Formula & Space group & System & Theory & Remark & Result & experiment \\
\hline
YAuSTe & R-3m & - & HSE06 & - & calculated band-gap energy 1.76 eV & - \\
HfGe & Fm-3m & - & PBEsol & - & c44 24.87 GPa; Poisson's ratio (Voigt–Reuss–Hill average) 0.318; polycrystalline longitudinal sound velocity 4.267 km/s; S-wave velocity of the polycrystalline material 2.203 km/s; ΘD (elastic) 273.8 K & - \\
trigonal Fe₂Ga₂S₅ & P3̄m1, No. 164 & +2.4% uniaxial strain along [11-20] & r²SCAN+rVV10 & not the ground state; without LO-TO splitting & highest phonon wavenumber at q = 0 (without LO–TO splitting) 439 1/cm & - \\
zinc blende GeC & - & - & r²SCAN & - & crystallographic density Dx 5.899 g cm⁻³; avg. NN distance rNN 1.978 Å; mean Ge–neighbor distance (4 nearest neighbors) 1.978 Å; mean C–neighbor distance (4 nearest neighbors) 1.978 Å & - \\
orthorhombic In₄GaP₄As & Imm2, No. 44 & - & r²SCAN & - & mean atomic volume 25.1 A^3/atom & - \\
orthorhombic Cs₂MgZnAg₂Se₄ & C222, No. 21 & - & PET-OMAD-S+D3(BJ) (machine-learned potential) & - & formation energy per atom -0.80 eV per atom & - \\
hexagonal LiTiNO & P6̄m2, No. 187 & - & TASK & doubtful & CBM effective mass 0.70 mₑ & - \\
tetragonal LaSi₂NbO₈ & I4̄m2, No. 119 & - & HSE06 & - & calculated minimum direct band gap 3.888 eV & - \\
tetragonal Ag₂InBS₄ & I4̄, No. 82 & +2% biaxial strain in the (001) plane & HSE06 & - & calculated band-gap energy 2.19 eV & - \\
monoclinic Rb₂PdSeS & C2/m, No. 12 & - & PBEsol & - & isotropic shear modulus μ (Hill approximation) 15.59 GPa; E_Hill 40.25 GPa; maximum zone-centre phonon frequency ω_max of the modelled cell 305.2 1/cm; enthalpy of mixing ΔH_mix from the Immm end members Rb₂PdS₂ and Rb₂PdSe₂ 5.569 meV atom⁻¹; Poisson's ratio (Voigt–Reuss–Hill average) 0.291; polycrystalline longitudinal sound velocity 3.334 km/s & - \\
tetragonal LuYRu₂Si₂ & P4mm, No. 99 & - & PBEsol & - & density of states N(E) averaged over approximately EF ± 0.2 eV 0.617 states/eV per atom; isotropic shear modulus μ (Hill approximation) 63.73 GPa; E_Hill 162.2 GPa; c11 223.5 GPa; c12 76.33 GPa; c13 77.47 GPa & - \\
orthorhombic RhGaS & Pmn2₁, No. 31 & - & r²SCAN & - & calculated band-gap energy 0.46 eV & - \\
FePdP & P4/nmm & - & PBEsol & - & mean atomic volume 12.3 A^3/atom & - \\
orthorhombic Ta₂CuRuNi₂Ga₂ & C222, No. 21 & - & SG4 & - & density of states N(E) averaged over approximately EF ± 0.2 eV 0.504 states/eV per atom & - \\
orthorhombic WMo₂Mn & Imm2, No. 44 & - & PBEsol & - & mean atomic volume 14.2 A^3/atom & - \\
orthorhombic ScGe₂TaO₆ & Amm2, No. 38 & - & PBEsol & without LO-TO splitting & highest phonon wavenumber at q = 0 (without LO–TO splitting) 751 1/cm & - \\
hexagonal ordered Si₀.₅Sn₀.₅ & P6₃mc, No. 186 & +2% biaxial strain in the (0001) plane, other dimensions held & HSE06 & - & calculated band-gap energy 0.61 eV & - \\
monoclinic MgBeCd₄Se₂Te₄ & C2, No. 5 & - & PET-OMAD-S+D3(BJ) (machine-learned potential) & - & formation energy per atom -0.43 eV per atom & - \\
rhombohedral Ti₂Ge₃C₅ & R3m, No. 160 & on the lattice of Ti2Si3C5 & r²SCAN & - & avg. NN distance rNN 1.940 Å; Ge-site bond length averaged over the 4 nearest neighbours 1.936 Å & - \\
Li2O & Pnma & - & HSE06 & - & calculated band-gap energy 7.43 eV & Li2O (Fm-3m): band gap = 8.0 eV (single crystal) \\
orthorhombic BaCu₂HfS₄ & I222, No. 23 & - & PBEsol & - & directionally averaged hole effective mass (harmonic mean) 0.517 mₑ & - \\
NbW3Mo2C3 & P3m1 & - & r²SCAN & - & formation energy per atom -0.14 eV per atom & - \\
tetragonal Sr₂GeO₄ & I4/mmm, No. 139 & +1.5% biaxial strain in the (001) plane, other dimensions held & r²SCAN & - & calculated band-gap energy 3.20 eV & - \\
CeSnO4 & P4/mmm & -4.5% biaxial strain in the (001) plane & HISS & - & mean atomic volume 11.1 A^3/atom & - \\
tetragonal NbCr₇ & I4/mmm, No. 139 & - & PBEsol & - & mean atomic volume 12.0 A^3/atom & - \\
In3YSb2Te6 & Cm & - & N12-SX & - & CBM effective mass 0.22 mₑ & - \\
trigonal CsPbO₆I & P312, No. 149 & at 10 GPa & revPBE0 & - & calculated band-gap energy 4.12 eV & - \\
monoclinic OsRuFe₂P₈ & C2/m, No. 12 & - & PBEsol & - & isotropic shear modulus μ (Hill approximation) 158.2 GPa; E_Hill 377.8 GPa; maximum zone-centre phonon frequency ω_max of the modelled cell 507.4 1/cm; enthalpy of mixing ΔH_mix from the P2/m end members RuFeP₄ and OsFeP₄ -0.692 meV atom⁻¹; Poisson's ratio (Voigt–Reuss–Hill average) 0.194; polycrystalline longitudinal sound velocity 7.879 km/s & - \\
tetragonal Sc₄PtIr₃ & I4/mmm, No. 139 & - & PET-OMat-S (machine-learned potential) & - & frequency of the lowest Γ-point optical mode (negative values denote imaginary frequencies) 84.18 1/cm & - \\
rock-salt ZrC & Fm-3m & - & r²SCAN & - & density of states N(E) averaged over approximately EF ± 0.4 eV 0.136 states/eV per atom; isotropic shear modulus μ (Hill approximation) 172.4 GPa; E_Hill 414.2 GPa; c11 473.6 GPa; c12 109.4 GPa; c44 166.3 GPa & shear modulus = 170 GPa (cubic, polycrystal, 293 K), Young's modulus = 382 GPa (cubic, 293 K), C11 = 472 GPa (rock salt, single crystal), C12 = 100 GPa (rock salt (B1)), C44 = 160 GPa (rock salt (B1)) \\
triclinic Cd₄Zn₂Se₂Te₃S & P1, No. 1 & - & PBEsol & - & CBM effective mass 0.08 mₑ & - \\
monoclinic Ba₆Se₃Te₂S & C2/m, No. 12 & - & WC & - & directionally averaged hole effective mass (harmonic mean) 0.376 mₑ & - \\